First-principles data

HSE gives GdScGe2O7 (C2) a theoretical band gap of 5.8 eV.
r2SCANh predicts that AgCu7In8Te16 (I-4) has a formation energy of -0.4 eV/atom.